Relaxed structures from a DFT study of the etch step (*O)3Si(NH2) + HCl(g) → (*O)2SiCl(NH2) + *OH (HCl breaking the Si-O back bond) on α-cristobalite SiO2(101) with 4.9 single silanols per nm²

They can include metastable forms, forms that only their symmetry keeps from distorting, and reference structures, such as a clean host or a free molecule. Many lattices were held, and may come from another functional. Learned potentials proposed many of the starting structures, and made any amorphous part.

A slab (1 Cl, 18 H, 1 N, 63 O and 32 Si atoms), relaxed in r2SCAN+rVV10 with the first 40 atoms held:
115
Lattice="12.8567 0 0 -2.0524 12.6918 0 0 0 22.5" pbc="T T F"
H 7.08 2.814 6
H 3.353 5.987 6
H -0.375 9.16 6
H 8.755 12.333 6
H 1.73 0.184 6.474
H 10.859 3.357 6.474
H 7.132 6.53 6.474
H 3.405 9.703 6.474
O 5.86 1.102 7.332
O 2.133 4.275 7.332
O 11.262 7.448 7.332
O 7.535 10.621 7.332
Si 6.589 2.542 7.355
Si 2.862 5.715 7.355
Si -0.866 8.888 7.355
Si 8.264 12.061 7.355
Si 2.254 0.295 7.843
O 9.267 0.518 7.774
Si 11.383 3.467 7.843
O 5.539 3.691 7.774
Si 7.656 6.64 7.843
O 1.812 6.864 7.774
Si 3.929 9.813 7.843
O 10.941 10.037 7.774
O 0 2.816 7.898
O 9.129 5.989 7.898
O 5.402 9.162 7.898
O 1.675 12.335 7.898
Si 5.232 0.017 8.345
O 2.383 1.84 8.29
Si 1.505 3.19 8.345
O 11.512 5.013 8.29
Si 10.634 6.363 8.345
O 7.785 8.186 8.29
Si 6.907 9.536 8.345
O 4.058 11.358 8.29
O 7.806 2.577 8.414
O 4.078 5.75 8.414
O 0.351 8.923 8.414
O 9.481 12.096 8.414
Si 9.11 1.722 8.849
Si 10.774 11.235 8.849
O 10.409 2.678 8.866
Si 5.379 4.893 8.858
O 6.681 5.849 8.864
Si 1.65 8.065 8.856
O 2.955 9.022 8.865
O -0.773 12.184 8.868
O 1.537 3.85 9.813
O 10.671 7.018 9.816
O 6.948 10.183 9.822
O 5.221 0.61 9.852
O 10.495 10.647 10.323
O 8.952 1.146 10.356
O 5.206 4.329 10.364
O 1.463 7.494 10.356
O 0.197 2.121 11.24
O 9.237 5.326 11.207
O 5.507 8.494 11.216
Si 4.601 0.403 11.33
Si 0.91 3.576 11.27
Si 10.013 6.748 11.257
Si 6.305 9.896 11.263
O 1.782 11.682 11.424
O -0.157 4.74 11.618
O 8.975 7.934 11.61
O 5.277 11.101 11.624
O 3.633 1.633 11.695
Si 11.076 10.8 11.826
Si 9.505 1.377 11.863
Si 5.703 4.533 11.897
Si 1.945 7.688 11.893
O -0.326 10.115 11.876
O 10.965 0.759 12.108
O 7.181 3.921 12.119
O 3.43 7.082 12.099
O -1.603 12.356 12.217
O 9.573 2.932 12.262
O 5.822 6.101 12.283
O 2.055 9.241 12.314
O 5.844 0.425 12.392
Si 12.532 1.071 12.369
O 2.086 3.654 12.37
Si 8.726 4.305 12.363
O 11.175 6.761 12.38
Si 4.967 7.466 12.36
O 7.454 9.936 12.398
Si 1.128 10.572 12.427
Si -0.371 5.885 12.748
Si 5.135 12.306 12.672
O 8.469 0.562 12.827
Si 3.379 2.786 12.82
O 0.915 6.86 12.829
Si 8.772 9.058 12.758
O 10.051 10.042 12.83
O 4.673 3.76 12.869
O -0.089 1.72 13.838
O 8.956 5.003 13.817
O 5.167 8.204 13.806
O 0.949 11.084 13.925
H 0.82 1.696 14.181
O 2.961 2.166 14.245
H 9.861 4.954 14.162
O -0.753 5.195 14.173
H 6.053 8.118 14.188
O 8.404 8.355 14.179
H 4.756 10.525 14.227
N 4.952 11.531 14.295
H -0.285 4.392 14.427
H 8.785 7.487 14.359
H 1.554 11.637 14.471
H 3.576 1.567 14.732
H 4.12 12.004 14.848
H 5.789 11.635 14.867
Cl 4.761 0.145 15.668
